First-principles data

We ran optB88-vdW on Ge2 La1 Pd2 (I4/mmm) and found that its mean atomic volume is 20.2 A^3/atom. We ran rigid-ion Morse (force field) on lithium metatitanate (Li2TiO3) (C2/c) and found that its mean atomic volume is 8.9 A^3/atom. When Mn2AsBr (R3m) is calculated with LDA, the mean atomic volume is 19.8 A^3/atom. We ran PBE on B3 Cr5 Ga2 (R-3m) and found that its mean atomic volume is 11.0 A^3/atom.